Formula & Symmetry & System & Functional & Remark & Defect formation energy [eV] \\
\hline
NbTi3O8 & Cmmm & neutral Ti vacancy (site 1 of 2), 24-atom cell, from the pure elements & PBEsol & - & 9.84 \\
Al2SbAs & P-4m2 & neutral point defect Sb_As, supercell size: 32 atoms, reference: pure elements & r2SCAN & doubtful: it includes the strain energy of another functional's geometry & 0.68 \\